Calculated properties

According to PET-OMAD-S (machine-learned potential), Si2SnGe in Pm has a SiGe–SiSn mixing energy (Pm endmembers as reference) of -2.462 meV atom⁻¹.